Simulation summary

shorted FeCAP made of (111)-oriented Pca21 ZrO2 and Ru(0001) electrodes, 6 cation planes thick, hcp Ru strained to fit the film, abrupt single-domain model, polarization counted from cubic fluorite, polarized from bottom to top, with one O vacancy just above cation plane 1 from the bottom (by its place in the cubic fluorite), on a site that is threefold in the bulk, one per 46 Å², neutral cell by PBEsol with a finer k-mesh on r²SCAN+rVV10 geometries (remark: not checked against measurements; the vacancy moved to another sort of site, and these values are for that one) => formation energy of a vacancy with respect to O2 at 0 K, without correction 3.42 eV
short-circuited metal-insulator-metal stack (metal: Ir(111), insulator: wurtzite Al0.67Sc0.33N(0001)), 8 cation planes thick, ordered alloy with zigzag chains of the rarer cation, fcc Ir strained to fit the film, abrupt single-domain model, polarized from bottom to top, with one N vacancy in the outermost layer at the bottom interface, one per 55 Å², neutral cell by r²SCAN+rVV10 (remark: not checked against measurements) => formation energy of a vacancy with respect to N2 at 0 K, without correction 1.76 eV, electron donation from the defect to the bottom electrode (BE) atoms by Bader partitioning 1.51, defect-induced change in total Bader electron population of the top electrode's host atoms -0.01
a shorted capacitor of wurtzite Al0.67Sc0.33N (0001) between Si-ended CoSi2(111) electrodes, 8 cation planes thick, ordered alloy with zigzag chains of the rarer cation, fluorite-type CoSi2 strained to fit the film, abrupt single-domain model, polarized from bottom to top, with one N vacancy in the outermost layer at the bottom interface, one per 83 Å², neutral cell by r²SCAN+rVV10 (remark: not checked against measurements; an electrode reconstructed) => formation energy of a vacancy with respect to N2 at 0 K, without correction 2.90 eV, electron donation from the defect to the bottom electrode (BE) atoms by Bader partitioning 0.49, defect-induced change in total Bader electron population of the top electrode's host atoms -0.10
Pca2_1 Hf0.5Zr0.5O2(111) ferroelectric capacitor with Ir(111) electrodes under short-circuit boundary conditions, 6 cation planes thick, ordered alloy, fcc Ir strained to fit the film, abrupt single-domain model, polarization counted from cubic fluorite, polarized from bottom to top, with one O vacancy just under cation plane 3 from the bottom (by its place in the cubic fluorite), on a site that is threefold in the bulk, one per 45 Å², neutral cell by LDA on r²SCAN+rVV10 geometries (remark: not checked against measurements; includes a local reversal of the film's polarization) => formation energy of a vacancy with respect to O2 at 0 K, without correction 6.08 eV
a shorted capacitor of wurtzite AlN (0001) between RhAl(110) electrodes, 8 cation planes thick, CsCl-type RhAl strained to fit the film, abrupt single-domain model, polarized from bottom to top, with one N vacancy in the outermost layer at the top interface, one per 83 Å², neutral cell by RPBE on r²SCAN+rVV10 geometries (remark: not checked against measurements; the electrode is strained by up to 6.4%) => formation energy of a vacancy with respect to N2 at 0 K, without correction 2.58 eV
shorted FeCAP made of (111)-oriented Pca21 HfO2 and Ru(0001) electrodes, 6 cation planes thick, hcp Ru strained to fit the film, abrupt single-domain model, polarization counted from cubic fluorite, polarized from bottom to top, with one O vacancy just above cation plane 5 from the bottom (by its place in the cubic fluorite), on a site that is fourfold in the bulk, one per 45 Å², neutral cell by LDA on r²SCAN+rVV10 geometries (remark: not checked against measurements; includes a slide or shear of the stack) => formation energy of a vacancy with respect to O2 at 0 K, without correction 6.31 eV
a shorted capacitor of wurtzite Al0.67Sc0.33N (0001) between Ti-ended TiN(111) electrodes, 8 cation planes thick, ordered alloy with zigzag chains of the rarer cation, rock-salt TiN strained to fit the film, abrupt single-domain model, polarized from bottom to top, with one N vacancy in the outermost layer at the bottom interface, one per 55 Å², neutral cell by PBEsol on r²SCAN+rVV10 geometries (remark: not checked against measurements; the electrode is strained by up to 5.6%) => formation energy of a vacancy with respect to N2 at 0 K, without correction 3.08 eV
short-circuited metal-insulator-metal stack (metal: Al(111), insulator: wurtzite AlN(0001)), 8 cation planes thick, fcc Al strained to fit the film, abrupt single-domain model, polarized from bottom to top, with one N vacancy in the layer of cation plane 2 from the bottom, one per 58 Å², neutral cell by PBEsol on r²SCAN+rVV10 geometries (remark: not checked against measurements; an electrode reconstructed) => formation energy of a vacancy with respect to N2 at 0 K, without correction 4.97 eV